compound  symmetry  functional  average volume per atom [Å3/atom]
Ho2CuO4  Cmce  r2SCAN  12